First-principles data

| Formula | Space group | Case | measured | Method | Remark | Result |
|---|---|---|---|---|---|---|
| Hg6S2Se3Te | Pm | - | - | PET-MAD-S 1.6 (machine-learned potential) | - | average volume per atom 29.4 Å³ per atom |
| Ag8Fe intermetallic | I4/mmm | - | - | HSE12 | not the ground state | calculated band gap 0.00 eV |
| In3GaAs2Sb2 | Fmm2 | biaxially strained by +0.75% in the (001) plane | - | LDA | - | average volume per atom 29.3 Å³ per atom |
| Ca2Li2STeF2 | P4mm | - | - | r2SCAN+rVV10 | - | hole effective mass (harmonic mean over directions) 0.586 m₀; median optical excitation energy 6.489 eV |
| CoRh4Ni2Cu intermetallic | P4mm | - | - | PBEsol | - | net magnetic moment μ 0.24 Bohr magnetons per atom |
| wurtzite cadmium oxide | - | ε = +2% along [11-20], all other strain components zero | - | PBEsol | - | strain energy 2.501 meV per atom; σ (uniaxial, tension positive) 2.683 GPa |
| scandium bismuth selenide (Sc4BiSe3) | Pmmm | - | - | MACE-MPA-0 (machine-learned potential) | - | ΔE_f -1.33 eV per atom |
| indium gallium vanadium oxide (In3GaV4O16) | C2 | - | - | MS2 | - | electron effective mass 2.19 m₀ |
| C4H8N10O8 | P-1 | 1.5 GPa | - | r2SCAN+D3(BJ) | doubtful | hole effective mass (harmonic mean over directions) 4.523 m₀ |
| niobium cadmium iodide (NbCdI4) | C2/m | - | - | vdW-DF-cx | - | ΔE_f -0.77 eV per atom |
| VNi5 intermetallic | F-43m | - | - | r2SCAN | - | N(E) within ~0.2 eV of E_F 0.768 states/eV per atom |
| Cu2AlGaSSe3 | P1 | - | - | M06-HF | - | calculated band gap 7.59 eV |
| kagome iron germanide | - | ε = +2.4% along [11-20], all other strain components zero | unstrained FeGe (hexagonal, P6/mmm): ordered moment = 1.7 μB (for Fe, neutron diffraction) | PBEsol | - | N(E) within ~0.2 eV of E_F 0.854 states/eV per atom; spin polarisation near the Fermi level -55.19 %; maximum spin magnetic moment on a single atom 1.451 μB; σ (uniaxial, tension positive) 6.541 GPa |
| Fe3CoSi4 | R3 | - | - | HSE06 | doubtful | ΔE_f -0.18 eV per atom |
| TaTi3SiC2 | Cmcm | - | - | HSE06 | - | calculated band gap 0.00 eV |
| In6S7 | P21/m | +0.8% uniaxial strain along [010] | - | r2SCAN | - | maximum distance from In to its first-shell neighbors 3.104 Å; average strain perpendicular to the loading direction -0.235 % |
| Mn2RhSe4 | C2/m | spins parallel | - | N12 | doubtful: it relaxed to a cell whose proportions differ from the given one's by over 8% | maximum spin magnetic moment on a single atom 1.355 μB |
| Zr2TiS4Se2 | P3m1 | - | - | LAK | - | calculated band gap 0.38 eV |
| Co2Ag | I4/mmm | - | - | r2SCAN | doubtful: it relaxed to a cell whose proportions differ from the given one's by over 8% | ΔE_f 0.26 eV per atom |
| calcium hafnium niobium oxide (CaHfNb2O8) | I-4m2 | - | - | MACE-MPA-0 (machine-learned potential) | - | ΔE_f -2.98 eV per atom |
| YbNiIn2 intermetallic | Cmcm | - | - | HSE06 | - | N(E) within ~0.2 eV of E_F 0.369 states/eV per atom |
| Mg3Y2LuN3O3 | C2/m | in the Mg3LuSc2N3O3 lattice | - | PBEsol | - | G_VRH 155.8 GPa; VRH Young's modulus 388.4 GPa; Poisson's ratio (Voigt–Reuss–Hill average) 0.246; longitudinal acoustic velocity (polycrystalline average) 8.407 km/s; aggregate shear-wave velocity V_S 4.877 km/s |
| ruthenium palladium cobalt silicide (RuPd4CoSi3) | Amm2 | - | - | PBEsol | - | average volume per atom 13.3 Å³ per atom |
| C2H4Sb4 | Cc | - | - | r2SCAN+D3(BJ) | - | min. Sb–1NN distance 1.724 Å; maximum distance from Sb to its first-shell neighbors 3.220 Å |